Relaxed structures from a DFT study of Rh on In's site in InP (F-43m)

They can include metastable forms and reference structures, such as a clean host or a free molecule. Learned potentials proposed many of the starting structures, and made any amorphous part.

A periodic cell (In127P128Rh, charge +1, net moment 1 μB), relaxed in HSE06:
256
Lattice="-11.8044 11.8044 11.8044 11.8044 -11.8044 11.8044 11.8044 11.8044 -11.8044" pbc="T T T"
P 13.274 10.32 -10.32
In 8.918 11.848 -8.816
P 10.334 10.31 -7.365
P 7.384 13.282 -7.379
In 17.703 5.903 -5.905
In 8.844 8.838 -5.891
In 14.75 8.848 -5.903
In 5.904 11.8 -5.897
In 11.784 11.778 -5.875
P 7.36 4.424 -4.412
P 13.281 4.423 -4.421
P 4.425 7.377 -4.427
P 10.326 7.369 -4.42
P 7.376 10.324 -4.422
P 13.284 10.322 -4.419
P 4.432 13.283 -4.431
P 10.334 13.268 -4.408
In 2.953 11.807 -2.953
In 5.931 14.753 -2.976
In 2.958 17.706 -2.958
In 5.878 2.948 -2.932
In 11.802 2.95 -2.946
In 17.735 2.954 -2.926
In 8.845 5.896 -2.944
In 14.757 5.9 -2.949
In 5.897 8.849 -2.947
In 11.798 8.846 -2.943
In 8.844 11.794 -2.936
P 7.367 1.473 -1.47
P 13.28 1.474 -1.474
P 10.325 4.424 -1.471
P 16.236 4.424 -1.471
P 7.367 7.372 -1.469
P 13.282 7.374 -1.472
P 4.425 10.329 -1.475
P 10.326 10.323 -1.467
P 7.378 13.281 -1.471
P 4.446 16.229 -1.495
P 1.477 19.181 -1.477
P 19.236 1.491 -1.429
P 4.385 4.425 -1.444
In 0.037 0.047 0.047
In 5.884 0.004 0.004
In 17.726 0.011 0.011
In 2.893 2.949 0.032
In 8.849 2.948 0.002
In 14.755 2.95 0.002
In 5.891 5.897 0.006
In 11.802 5.9 0.002
In 8.845 8.846 0.006
In 2.946 8.859 0
In 5.898 11.804 0.002
In 11.803 11.8 0.008
In 2.962 14.757 -0.013
In 2.954 20.652 -0.005
P 7.367 -1.47 1.473
P 13.28 -1.474 1.473
P 19.237 -1.428 1.49
P 4.395 1.486 1.486
P 10.328 1.471 1.471
P 16.235 1.477 1.476
P 1.277 4.352 1.55
P 7.371 4.424 1.478
P 13.279 4.426 1.477
P 4.385 7.347 1.478
P 10.325 7.374 1.478
P 1.476 10.339 1.473
P 7.36 10.314 1.479
P 13.281 10.323 1.48
P 4.426 13.283 1.474
P 10.325 13.275 1.481
P 1.479 16.227 1.468
P -1.475 19.174 1.474
P 4.424 19.18 1.473
P -1.297 1.659 1.658
In 5.878 -2.932 2.948
In 11.802 -2.946 2.95
In 2.894 0.032 2.949
In 8.849 0.003 2.948
In 14.755 0.002 2.95
In -2.887 5.859 2.914
In -0.003 8.872 2.946
In 2.951 17.7 2.949
In 17.735 -2.925 2.953
Rh 0.082 2.951 2.951
In 5.894 2.951 2.951
In 11.801 2.951 2.951
In 17.706 2.952 2.951
In 2.893 5.87 2.954
In 8.849 5.9 2.954
In 14.755 5.9 2.952
In 5.878 8.835 2.955
In 11.802 8.849 2.953
In -2.951 11.812 2.951
In 2.951 11.812 2.953
In 8.844 11.794 2.951
In 0.001 14.756 2.951
In 5.902 14.756 2.951
In -2.951 17.699 2.951
In -0.003 20.64 2.956
P -1.297 4.245 4.244
P 7.36 -4.412 4.423
P 13.281 -4.42 4.422
P 10.325 -1.471 4.424
P 16.236 -1.471 4.424
P 4.386 -1.444 4.424
P 1.278 1.55 4.352
P 7.371 1.479 4.424
P 13.279 1.477 4.425
P 4.395 4.416 4.416
P 10.328 4.432 4.431
P 16.235 4.426 4.426
P -4.373 7.332 4.412
P 1.469 7.387 4.418
P 7.367 7.373 4.429
P 13.28 7.377 4.429
P -1.475 10.337 4.428
P 4.424 10.331 4.429
P 10.324 10.323 4.426
P -4.429 13.282 4.429
P 1.479 13.285 4.434
P 7.376 13.278 4.425
P -1.479 16.226 4.432
P 4.426 16.228 4.428
P -4.426 19.178 4.425
P 1.476 19.172 4.429
In 17.703 -5.904 5.903
In 8.845 -2.943 5.896
In 14.757 -2.949 5.899
In 5.891 0.006 5.896
In 11.802 0.003 5.9
In -2.887 2.914 5.859
In 2.893 2.954 5.87
In 8.849 2.954 5.9
In 14.755 2.953 5.9
In -5.883 5.892 5.891
In 0.036 5.856 5.855
In 5.884 5.899 5.898
In 11.802 5.912 5.911
In -2.941 8.845 5.893
In 2.954 8.859 5.907
In 8.848 8.853 5.906
In -5.898 11.799 5.901
In 0 11.811 5.907
In 5.906 11.806 5.908
In 11.804 11.8 5.895
In -2.961 14.756 5.912
In 2.962 14.754 5.915
In -0.001 17.698 5.907
P 4.386 1.478 7.347
P -4.372 4.412 7.331
P -1.463 7.332 7.331
P 4.425 -4.427 7.377
P 10.326 -4.42 7.369
P 7.367 -1.469 7.371
P 13.282 -1.472 7.374
P 10.325 1.479 7.373
P 1.469 4.418 7.387
P 7.367 4.43 7.372
P 13.28 4.429 7.376
P -7.362 7.369 7.368
P 4.424 7.381 7.38
P 10.328 7.395 7.394
P -4.42 10.318 7.371
P 1.477 10.331 7.379
P 7.384 10.336 7.389
P -1.481 13.281 7.384
P 4.446 13.282 7.398
In 8.844 -5.891 8.838
In 14.75 -5.902 8.848
In 5.897 -2.946 8.849
In 11.798 -2.943 8.845
In 8.845 0.007 8.846
In 5.878 2.955 8.834
In 11.802 2.953 8.849
In -2.941 5.893 8.844
In -5.898 8.849 8.849
In 0.003 8.831 8.83
In 2.946 0.001 8.859
In -0.003 2.946 8.872
In 2.954 5.908 8.859
In 8.848 5.906 8.853
In 5.906 8.858 8.858
In 11.808 8.876 8.876
In -2.956 11.801 8.854
In 2.958 11.806 8.86
In 8.864 11.814 8.862
P 13.274 -10.32 10.32
P 10.333 -7.365 10.31
P 7.376 -4.421 10.324
P 13.284 -4.419 10.321
P 4.425 -1.474 10.329
P 10.326 -1.466 10.322
P 1.476 1.473 10.339
P 7.36 1.479 10.314
P 13.281 1.48 10.323
P -1.475 4.428 10.337
P 4.424 4.429 10.331
P 10.324 4.426 10.323
P -4.42 7.372 10.318
P 1.477 7.38 10.33
P 7.384 7.389 10.335
P -7.38 10.327 10.326
P -1.476 10.312 10.312
P 4.442 10.339 10.338
P 10.341 10.376 10.375
In 8.918 -8.816 11.847
In 5.904 -5.897 11.799
In 11.783 -5.875 11.777
In 2.953 -2.953 11.807
In 8.844 -2.935 11.793
In 5.898 0.003 11.804
In 11.803 0.009 11.799
In -2.951 2.951 11.812
In 2.951 2.954 11.812
In 8.844 2.951 11.794
In -5.898 5.901 11.798
In 0 5.907 11.811
In 5.906 5.908 11.805
In 11.804 5.896 11.8
In -2.956 8.854 11.8
In 2.958 8.861 11.805
In 8.864 8.862 11.814
In -0.003 11.796 11.795
P 7.384 -7.379 13.281
P 4.432 -4.431 13.283
P 10.333 -4.407 13.267
P 7.378 -1.471 13.281
P 4.426 1.475 13.283
P 10.325 1.481 13.275
P -4.429 4.429 13.281
P 1.479 4.435 13.285
P 7.376 4.425 13.277
P -1.481 7.384 13.281
P 4.446 7.398 13.282
In 5.93 -2.976 14.753
In 2.962 -0.013 14.757
In 0.001 2.951 14.755
In 5.902 2.951 14.755
In -2.961 5.913 14.755
In 2.962 5.916 14.754
P 4.446 -1.495 16.229
P 1.479 1.468 16.226
P -1.479 4.432 16.226
P 4.426 4.428 16.228
In 2.958 -2.958 17.705
In 2.951 2.949 17.699
In -2.951 2.952 17.699
In -0.001 5.907 17.698
P 1.477 -1.477 19.18
P -1.475 1.475 19.174
P 4.424 1.474 19.18
P -4.426 4.426 19.178
P 1.476 4.429 19.172
In -0.003 2.957 20.639
In 2.954 -0.005 20.652

A periodic cell (In127P128Rh), relaxed in r2SCAN:
256
Lattice="-11.8135 11.8135 11.8135 11.8135 -11.8135 11.8135 11.8135 11.8135 -11.8135" pbc="T T T"
P 10.337 10.338 -7.413
In 5.905 5.906 -5.904
In 8.864 8.864 -5.927
P 13.286 4.456 -4.455
P 4.455 13.287 -4.454
P 7.394 4.434 -4.434
P 4.434 7.394 -4.434
P 10.343 7.393 -4.445
P 7.393 10.343 -4.445
In 5.922 2.962 -2.954
In 11.816 2.971 -2.967
In 2.961 5.921 -2.953
In 8.87 5.916 -2.961
In 14.766 5.917 -2.964
In 5.916 8.871 -2.961
In 11.818 8.867 -2.962
In 2.971 11.817 -2.966
In 8.866 11.818 -2.962
In 5.916 14.767 -2.964
In 17.72 2.953 -2.948
In 2.953 17.721 -2.948
P 7.396 1.481 -1.477
P 13.285 1.488 -1.481
P 10.343 4.441 -1.479
P 16.24 4.435 -1.48
P 4.49 4.49 -1.494
P 1.481 7.396 -1.477
P 7.41 7.41 -1.484
P 13.292 7.389 -1.48
P 4.44 10.343 -1.479
P 10.345 10.345 -1.482
P 1.488 13.285 -1.48
P 7.388 13.292 -1.48
P 4.435 16.241 -1.48
P 1.474 1.471 -1.23
In 5.919 0.011 0.005
In 3.037 3.036 -0.005
In 8.869 2.962 0
In 14.761 2.961 0.001
In 0.011 5.918 0.005
In 5.945 5.945 0.007
In 11.816 5.917 0.003
In 2.962 8.869 0
In 8.876 8.877 0.005
In 5.916 11.816 0.003
In 2.961 14.762 0.001
P 22.369 1.254 1.242
P 4.456 1.505 1.47
P 10.343 1.483 1.479
P 16.236 1.479 1.473
P 7.4 4.443 1.482
P 13.29 4.441 1.484
P 1.505 4.454 1.469
P 4.443 7.399 1.482
P 10.345 7.394 1.485
P 1.483 10.343 1.479
P 7.393 10.345 1.485
P 4.441 13.29 1.484
P 1.479 16.237 1.473
In 2.879 0.023 2.833
In 20.747 -0.023 2.833
In 0.023 2.877 2.831
In -0.024 20.749 2.832
In 5.891 -2.943 2.941
In 8.867 -0.002 2.95
In 14.76 0.002 2.95
In 17.735 2.943 2.941
In -2.943 5.891 2.941
In -0.002 8.866 2.95
In 0.002 14.761 2.95
In 2.943 17.736 2.941
In 5.925 2.963 2.96
In 11.813 2.966 2.963
In 2.962 5.924 2.96
In 8.871 5.917 2.965
In 14.77 5.913 2.966
In 5.916 8.871 2.965
In 11.818 8.867 2.97
In 2.965 11.813 2.963
In 8.866 11.818 2.97
In 5.913 14.77 2.966
P 7.37 -4.423 4.422
P 4.372 -1.451 4.355
P 10.338 -1.48 4.432
P 16.236 -1.473 4.429
P 1.476 1.476 4.4
P 7.391 1.473 4.429
P 13.288 1.48 4.432
P 19.254 1.451 4.355
P -1.451 4.371 4.354
P 4.435 4.435 4.428
P 16.256 4.424 4.422
P -4.423 7.37 4.422
P 1.473 7.39 4.428
P 7.39 7.391 4.443
P -1.48 10.338 4.431
P 1.48 13.289 4.431
P -1.473 16.237 4.428
P 4.423 16.257 4.422
P 1.451 19.256 4.354
P 13.284 -4.445 4.451
P 10.343 4.446 4.451
P 13.295 7.394 4.454
P 4.445 10.343 4.451
P 10.342 10.343 4.452
P -4.445 13.284 4.451
P 7.394 13.295 4.454
In 5.904 -5.904 5.905
In 11.812 -5.928 5.939
In 8.853 -2.954 5.903
In 2.941 -2.94 5.867
In 14.764 -2.949 5.908
In 0 0 5.878
In 5.872 -0.003 5.864
In 11.813 0 5.907
In 17.755 0.003 5.864
In -2.941 2.941 5.867
In 2.949 2.949 5.886
In 8.863 2.95 5.909
In 14.774 2.954 5.903
In -5.905 5.905 5.905
In -0.003 5.871 5.864
In 5.908 5.908 5.909
In 11.814 5.929 5.94
In -2.953 8.853 5.903
In 2.949 8.863 5.908
In 8.863 8.864 5.928
In -5.928 11.813 5.938
In 0 11.814 5.907
In 5.927 11.815 5.939
In -2.949 14.765 5.908
In 2.953 14.775 5.903
In 0.003 17.756 5.864
P 7.381 -7.381 7.391
P 13.29 -7.411 7.43
P 4.417 -4.417 7.36
P 10.332 -4.427 7.388
P 1.474 -1.474 7.365
P 7.358 -1.473 7.359
P 13.29 -1.472 7.386
P -1.474 1.474 7.365
P 4.42 1.471 7.368
P 10.336 1.473 7.386
P -4.417 4.417 7.36
P 1.47 4.42 7.368
P 7.379 4.421 7.379
P 13.295 4.428 7.388
P -7.381 7.381 7.391
P -1.473 7.358 7.359
P 4.42 7.379 7.379
P 10.337 7.412 7.431
P -4.427 10.332 7.387
P 1.472 10.336 7.385
P 7.41 10.337 7.43
P -7.41 13.291 7.43
P -1.472 13.291 7.385
P 4.427 13.295 7.387
In 5.897 -2.953 8.85
In 8.843 -0.003 8.847
In -2.953 5.897 8.849
In -0.003 8.843 8.847
In 8.861 -5.908 8.866
In 11.81 -2.947 8.863
In 2.947 -0.005 8.851
In -0.005 2.947 8.851
In 5.897 2.943 8.852
In 11.816 2.947 8.863
In 2.943 5.897 8.852
In 8.852 5.893 8.86
In -5.907 8.861 8.865
In 5.891 8.852 8.86
In -2.947 11.811 8.862
In 2.946 11.817 8.862
In 11.851 -8.905 8.957
In 11.778 8.906 8.958
In 8.903 11.778 8.956
In -8.903 11.851 8.956
P 10.348 -7.376 10.346
P 7.379 -4.428 10.334
P 4.425 -1.479 10.334
P 10.326 -1.472 10.333
P 1.468 1.468 10.332
P 7.373 1.47 10.335
P -1.479 4.425 10.334
P 4.403 4.404 10.329
P 10.332 4.418 10.336
P 7.324 7.325 10.32
P -4.427 7.379 10.334
P 1.47 7.373 10.334
P 13.279 7.376 10.346
P -7.375 10.348 10.345
P -1.472 10.326 10.333
P 4.417 10.332 10.336
P 7.375 13.279 10.345
P 10.34 10.343 10.585
In 8.934 -8.935 11.79
In 5.934 -5.935 11.813
In 2.962 -2.962 11.818
In 8.852 -2.948 11.815
In 0 0 11.819
In 5.897 -0.003 11.816
In 11.813 0 11.811
In 2.937 2.937 11.818
In 8.851 2.945 11.813
In -2.962 2.962 11.818
In -5.934 5.934 11.812
In -0.003 5.897 11.816
In 5.868 5.869 11.821
In 11.802 5.896 11.819
In 8.776 8.778 11.809
In -8.933 8.934 11.79
In -2.948 8.852 11.815
In 2.944 8.852 11.813
In 0 11.814 11.811
In 5.894 11.802 11.819
P -10.556 10.557 13.057
P 7.437 -7.438 13.27
P 4.447 -4.447 13.291
P 10.335 -4.423 13.287
P 1.481 -1.481 13.296
P 7.373 -1.477 13.298
P -1.481 1.481 13.296
P 4.42 1.469 13.299
P 10.331 1.471 13.293
P -4.447 4.447 13.291
P 1.468 4.419 13.299
P 7.37 4.414 13.295
P -7.437 7.437 13.27
P -1.477 7.373 13.298
P 4.413 7.37 13.295
P 10.308 7.359 13.283
P -4.422 10.335 13.287
P 1.471 10.331 13.293
P 7.357 10.308 13.284
In 5.9 -2.956 14.779
In 2.947 -0.004 14.784
In 8.848 0 14.776
In -0.005 2.947 14.784
In 5.897 2.943 14.778
In -2.956 5.901 14.78
In 2.942 5.897 14.778
In 8.851 5.889 14.773
In 0 8.848 14.776
In 5.888 8.85 14.774
P 7.378 7.378 16.241
P 4.419 -1.482 16.267
P 1.471 1.471 16.266
P -1.482 4.419 16.267
P 4.423 4.423 16.256
In 2.95 2.95 17.741
In 2.936 -2.936 17.767
In -0.001 0 17.76
In -2.936 2.936 17.767
P 1.461 -1.46 19.268
P -1.461 1.461 19.268
Rh 0.001 -0.001 23.408

A periodic cell (In127P128Rh), relaxed in HSE06:
256
Lattice="-11.8044 11.8044 11.8044 11.8044 -11.8044 11.8044 11.8044 11.8044 -11.8044" pbc="T T T"
P 10.328 10.329 -7.404
In 5.9 5.9 -5.898
In 8.855 8.856 -5.921
P 13.275 4.453 -4.452
P 4.452 13.276 -4.452
P 7.387 4.431 -4.429
P 4.43 7.387 -4.429
P 10.335 7.388 -4.441
P 7.387 10.335 -4.441
In 11.807 2.969 -2.964
In 8.864 5.912 -2.958
In 14.755 5.912 -2.962
In 5.911 8.864 -2.958
In 11.809 8.86 -2.959
In 2.969 11.808 -2.964
In 8.859 11.809 -2.959
In 5.912 14.756 -2.962
In 5.917 2.958 -2.95
In 17.706 2.951 -2.945
In 2.958 5.917 -2.95
In 2.95 17.707 -2.945
P 7.391 1.48 -1.475
P 13.274 1.487 -1.479
P 10.336 4.438 -1.477
P 16.228 4.431 -1.478
P 4.486 4.487 -1.492
P 1.48 7.391 -1.475
P 7.404 7.404 -1.483
P 13.282 7.383 -1.478
P 4.437 10.336 -1.477
P 10.337 10.337 -1.48
P 1.487 13.275 -1.479
P 7.382 13.282 -1.478
P 4.431 16.228 -1.478
P 1.485 1.484 -1.221
In 5.915 0.011 0.005
In 3.043 3.043 0.008
In 8.863 2.96 0.001
In 14.75 2.959 0.002
In 0.01 5.915 0.005
In 5.941 5.942 0.008
In 11.807 5.912 0.004
In 2.96 8.863 0.001
In 8.869 8.87 0.006
In 5.912 11.808 0.004
In 2.959 14.751 0.002
P 22.357 1.249 1.24
P 4.456 1.505 1.472
P 10.335 1.482 1.478
P 16.223 1.477 1.473
P 7.394 4.441 1.481
P 13.28 4.438 1.484
P 1.504 4.456 1.471
P 4.44 7.395 1.481
P 10.337 7.389 1.485
P 1.481 10.335 1.478
P 7.388 10.337 1.485
P 4.437 13.28 1.484
P 1.477 16.223 1.473
In 2.874 0.03 2.829
In 20.733 -0.03 2.83
In 0.029 2.873 2.829
In -0.031 20.735 2.829
In 8.86 -0.002 2.948
In 14.748 0.002 2.948
In 17.724 2.94 2.937
In -0.003 8.86 2.948
In 0.001 14.749 2.948
In 2.939 17.725 2.937
In 11.804 -2.963 2.961
In 17.684 -2.962 2.962
In 5.923 2.962 2.961
In 11.804 2.963 2.961
In 2.961 5.923 2.961
In 8.865 5.913 2.964
In 14.759 5.908 2.965
In 5.912 8.865 2.964
In 11.809 8.86 2.969
In 2.962 11.804 2.961
In 8.859 11.809 2.969
In 5.908 14.759 2.965
In -2.962 17.685 2.961
P 4.365 -1.448 4.348
P 19.243 1.448 4.348
P -1.448 4.365 4.347
P 1.447 19.244 4.347
P 7.362 -4.419 4.418
P 13.273 -4.442 4.448
P 10.33 -1.479 4.429
P 16.221 -1.472 4.427
P 1.475 1.475 4.4
P 7.386 1.472 4.427
P 13.278 1.479 4.429
P 4.433 4.433 4.426
P 10.335 4.442 4.448
P 16.245 4.419 4.418
P -4.419 7.363 4.418
P 1.471 7.386 4.426
P 7.385 7.385 4.44
P -1.479 10.33 4.429
P 4.441 10.335 4.448
P -4.442 13.273 4.448
P 1.478 13.278 4.429
P -1.472 16.222 4.427
P 4.418 16.246 4.418
P 13.285 7.389 4.452
P 10.335 10.335 4.451
P 7.388 13.286 4.452
In 5.899 -5.9 5.9
In 11.803 -5.924 5.935
In 8.845 -2.952 5.899
In 2.937 -2.937 5.86
In 14.751 -2.948 5.906
In -0.001 0 5.875
In 5.865 -0.003 5.859
In 11.804 0 5.903
In 17.742 0.003 5.859
In -2.938 2.937 5.86
In 2.948 2.948 5.883
In 8.856 2.948 5.905
In 14.763 2.952 5.898
In -5.9 5.899 5.9
In -0.004 5.865 5.858
In 5.904 5.904 5.906
In 11.805 5.924 5.935
In -2.952 8.845 5.898
In 2.947 8.856 5.905
In 8.857 8.857 5.924
In -5.924 11.803 5.935
In -0.001 11.804 5.903
In 5.923 11.805 5.935
In -2.948 14.752 5.905
In 2.951 14.764 5.898
In 0.003 17.743 5.858
P 7.374 -7.375 7.386
P 13.279 -7.405 7.426
P 4.412 -4.412 7.353
P 10.323 -4.424 7.382
P 1.472 -1.473 7.36
P 7.351 -1.472 7.353
P 13.28 -1.471 7.381
P -1.474 1.473 7.36
P 4.416 1.469 7.363
P 10.328 1.471 7.381
P -4.413 4.412 7.353
P 1.469 4.417 7.363
P 7.373 4.417 7.375
P 13.285 4.424 7.382
P -7.375 7.375 7.386
P -1.472 7.351 7.353
P 4.416 7.373 7.375
P 10.328 7.405 7.426
P -4.424 10.324 7.382
P 1.471 10.328 7.381
P 7.404 10.329 7.425
P -7.405 13.28 7.425
P -1.472 13.28 7.381
P 4.423 13.285 7.382
In 5.891 -2.951 8.842
In 2.944 -0.005 8.845
In 8.835 -0.004 8.84
In -0.005 2.945 8.845
In 5.892 2.94 8.846
In -2.952 5.892 8.842
In 2.939 5.892 8.846
In -0.004 8.835 8.84
In 8.853 -5.903 8.86
In 11.8 -2.944 8.856
In 11.807 2.944 8.856
In 8.846 5.887 8.855
In 5.887 8.846 8.855
In -5.903 8.854 8.859
In -2.945 11.801 8.856
In 2.944 11.808 8.856
In 11.843 -8.897 8.953
In 11.765 8.897 8.953
In -8.896 11.843 8.953
In 8.895 11.765 8.953
P 10.341 -7.37 10.338
P 7.372 -4.424 10.326
P 4.421 -1.478 10.326
P 10.317 -1.47 10.325
P 1.467 1.467 10.324
P 7.366 1.468 10.327
P -1.479 4.421 10.326
P 4.4 4.4 10.322
P 10.324 4.413 10.329
P 7.317 7.318 10.313
P -4.424 7.373 10.326
P 1.468 7.367 10.327
P 13.267 7.37 10.338
P -7.369 10.341 10.338
P -1.471 10.317 10.325
P 4.413 10.324 10.329
P 7.368 13.268 10.338
P 10.318 10.32 10.584
In 8.93 -8.931 11.777
In 5.93 -5.931 11.804
In 2.959 -2.96 11.81
In 8.845 -2.946 11.806
In 0 0 11.811
In 5.891 -0.004 11.808
In 11.804 0 11.801
In 2.934 2.934 11.81
In 8.844 2.941 11.805
In -2.961 2.96 11.81
In -5.931 5.931 11.804
In -0.004 5.892 11.808
In 5.862 5.863 11.813
In 11.793 5.889 11.809
In -2.947 8.845 11.806
In 2.941 8.844 11.805
In 8.76 8.761 11.813
In -8.931 8.931 11.777
In -0.001 11.804 11.801
In 5.888 11.793 11.809
P -10.555 10.555 13.044
P 7.434 -7.434 13.257
P 4.444 -4.445 13.281
P 10.326 -4.419 13.277
P 1.479 -1.48 13.286
P 7.366 -1.476 13.288
P -1.481 1.48 13.287
P 4.415 1.467 13.29
P 10.322 1.469 13.283
P -4.445 4.445 13.281
P 1.466 4.416 13.29
P 7.363 4.41 13.286
P 10.299 7.348 13.276
P -7.435 7.435 13.257
P -1.477 7.367 13.288
P 4.409 7.364 13.286
P -4.419 10.327 13.277
P 1.469 10.323 13.283
P 7.346 10.3 13.276
In 8.864 -5.92 14.741
In -5.92 8.864 14.742
In 5.896 -2.955 14.769
In 2.944 -0.005 14.774
In 8.841 0 14.765
In -0.005 2.944 14.774
In 5.891 2.939 14.768
In -2.955 5.896 14.769
In 2.939 5.891 14.768
P 4.418 4.419 16.245
P 7.371 7.371 16.23
P 4.415 -1.481 16.256
P 1.469 1.469 16.255
P -1.482 4.416 16.256
In -0.001 0 17.749
In 2.947 2.947 17.729
In 2.933 -2.933 17.756
In -2.934 2.933 17.756
P 1.458 -1.459 19.258
P -1.46 1.459 19.258
Rh -0.001 0 23.369
